DFT results

Task: estimate the r²SCAN result for Sr2TaSbO6 (space group P21/c).
Answer: formation energy -2.73 eV per atom

Q: What does r²SCAN give for La3PbC (space group Pm-3m)?
A: The formation energy is -0.58 eV per atom.

Task: estimate the r²SCAN+rVV10 result for La₂SnSe₄ (space group C2) (no spin).
Answer: formation energy -1.78 eV per atom

Task: estimate the r²SCAN result for Th₂SnC₆ (space group P3̄m1).
Answer: formation energy -0.13 eV per atom